Task: estimate the r2SCAN+rVV10 result for an F atom (bonded to C; one of 4 alike) of intact adsorbed hexafluorobutadiene on clean anatase TiO2(101) surface (surface coverage 0.86 nm⁻²) (remark: at best metastable, as a reacted form is lower).
Answer: bond length F-C 1.30 Å and height above the adsorbate-free surface's top heavy atom 3.1 Å